C₅H₇N₁₁O₆ (P-1, no. 2) (at 1 gigapascals) was studied in TM (remark: doubtful), where its hole effective mass mh* harmonically averaged over directions equals 8.578 m_0.